Calculated properties

r²SCAN gives Sr2Zn3F10 in C2/m (remark: has imaginary modes) a maximum imaginary frequency in the phonon spectrum (given as negative) of -110 cm⁻¹, a phonon cut-off frequency ν_max of 536 cm⁻¹ and a maximum longitudinal phonon frequency at the Gamma point of 536 cm⁻¹. r²SCAN predicts that Ag5(PO4)F2 in Amm2 (remark: has imaginary modes) has a maximum imaginary frequency in the phonon spectrum (given as negative) of -15 cm⁻¹, a phonon cut-off frequency ν_max of 1021 cm⁻¹ and a maximum longitudinal phonon frequency at the Gamma point of 1021 cm⁻¹. r²SCAN predicts that Ba2GaHP4O14 in P-1 (remark: has imaginary modes) has a maximum imaginary frequency in the phonon spectrum (given as negative) of -621 cm⁻¹, a phonon cut-off frequency ν_max of 1456 cm⁻¹ and a maximum longitudinal phonon frequency at the Gamma point of 1455 cm⁻¹. r²SCAN gives BaTi(PO4)2 in P-3m1 (remark: has imaginary modes) a maximum imaginary frequency in the phonon spectrum (given as negative) of -91 cm⁻¹, a phonon cut-off frequency ν_max of 1207 cm⁻¹ and a maximum longitudinal phonon frequency at the Gamma point of 1203 cm⁻¹. r²SCAN predicts that Ge5TeSe4 in C2/m (remark: has imaginary modes) has a maximum imaginary frequency in the phonon spectrum (given as negative) of -119 cm⁻¹. r2SCAN+rVV10 predicts that Na2Hf(OH)6 in R-3 (remark: has imaginary modes) has a maximum imaginary frequency in the phonon spectrum (given as negative) of -236 cm⁻¹, a phonon cut-off frequency ν_max of 3802 cm⁻¹ and a maximum longitudinal phonon frequency at the Gamma point of 3802 cm⁻¹. r²SCAN predicts that Cr4Al11 in P-1 (remark: has imaginary modes) has a maximum imaginary frequency in the phonon spectrum (given as negative) of -43 cm⁻¹ and a phonon cut-off frequency ν_max of 417 cm⁻¹. r²SCAN gives Ba4YIr3O12 in C2/m (remark: has imaginary modes) a maximum imaginary frequency in the phonon spectrum (given as negative) of -87 cm⁻¹. r²SCAN predicts that SrZnF4 in Cmc2_1 (remark: has imaginary modes) has a maximum imaginary frequency in the phonon spectrum (given as negative) of -29 cm⁻¹, a phonon cut-off frequency ν_max of 519 cm⁻¹ and a maximum longitudinal phonon frequency at the Gamma point of 506 cm⁻¹. r2SCAN+rVV10 gives Y2HfS5 in Cmcm (remark: has imaginary modes) a maximum imaginary frequency in the phonon spectrum (given as negative) of -39 cm⁻¹, a phonon cut-off frequency ν_max of 430 cm⁻¹ and a maximum longitudinal phonon frequency at the Gamma point of 430 cm⁻¹. r²SCAN predicts that LaZn3As3 in P6_3/mmc (remark: has imaginary modes) has a maximum imaginary frequency in the phonon spectrum (given as negative) of -27 cm⁻¹, a phonon cut-off frequency ν_max of 257 cm⁻¹ and a maximum longitudinal phonon frequency at the Gamma point of 257 cm⁻¹. r²SCAN predicts that La3IrO7 in Cmcm (remark: has imaginary modes) has a maximum imaginary frequency in the phonon spectrum (given as negative) of -333 cm⁻¹. r2SCAN+U gives Ag3MnF8 in C222 (remark: has imaginary modes) a maximum imaginary frequency in the phonon spectrum (given as negative) of -19 cm⁻¹. r²SCAN predicts that Li4CoH6 in P4/mnc (remark: has imaginary modes) has a maximum imaginary frequency in the phonon spectrum (given as negative) of -526 cm⁻¹ and a phonon cut-off frequency ν_max of 1577 cm⁻¹. r2SCAN+rVV10 gives C8H4N4O2Pb in C222_1 (remark: has imaginary modes) a maximum imaginary frequency in the phonon spectrum (given as negative) of -19 cm⁻¹ and a phonon cut-off frequency ν_max of 3173 cm⁻¹. r²SCAN predicts that Sc3Al3C2O5 in P6_3/mmc (remark: has imaginary modes) has a maximum imaginary frequency in the phonon spectrum (given as negative) of -67 cm⁻¹ and a phonon cut-off frequency ν_max of 814 cm⁻¹. r²SCAN predicts that SrZnIrO5 in C2/c (remark: has imaginary modes) has a maximum imaginary frequency in the phonon spectrum (given as negative) of -29 cm⁻¹ and a phonon cut-off frequency ν_max of 798 cm⁻¹. r2SCAN+rVV10 gives NbVS4 in Cmm2 (remark: has imaginary modes) a maximum imaginary frequency in the phonon spectrum (given as negative) of -21 cm⁻¹, a phonon cut-off frequency ν_max of 419 cm⁻¹ and a maximum longitudinal phonon frequency at the Gamma point of 411 cm⁻¹. r2SCAN+U predicts that CaLaFeO4 in C222_1 (remark: has imaginary modes) has a maximum imaginary frequency in the phonon spectrum (given as negative) of -103 cm⁻¹ and a phonon cut-off frequency ν_max of 750 cm⁻¹. r²SCAN gives cubic perovskite SrNbO3 (remark: has imaginary modes) a maximum imaginary frequency in the phonon spectrum (given as negative) of -91 cm⁻¹. r²SCAN predicts that CaTiWO6 in P-31c (remark: has imaginary modes) has a maximum imaginary frequency in the phonon spectrum (given as negative) of -115 cm⁻¹ and a phonon cut-off frequency ν_max of 814 cm⁻¹. r²SCAN predicts that Sr2Zn3As2O2 in I4/mmm (remark: has imaginary modes) has a maximum imaginary frequency in the phonon spectrum (given as negative) of -94 cm⁻¹, a phonon cut-off frequency ν_max of 563 cm⁻¹ and a maximum longitudinal phonon frequency at the Gamma point of 491 cm⁻¹. r²SCAN gives Al2SnO5 in Cmcm (remark: has imaginary modes) a maximum imaginary frequency in the phonon spectrum (given as negative) of -29 cm⁻¹, a phonon cut-off frequency ν_max of 917 cm⁻¹ and a maximum longitudinal phonon frequency at the Gamma point of 917 cm⁻¹. r²SCAN gives Na4Mg3H10 in I4/mmm (remark: has imaginary modes) a maximum imaginary frequency in the phonon spectrum (given as negative) of -414 cm⁻¹, a phonon cut-off frequency ν_max of 1641 cm⁻¹ and a maximum longitudinal phonon frequency at the Gamma point of 1559 cm⁻¹.